r2SCAN+rVV10 gives triclinic Ge₈SnSe₇ (space group P1) (far pair) a minimum distance between the two tin atoms of 5.306 Å.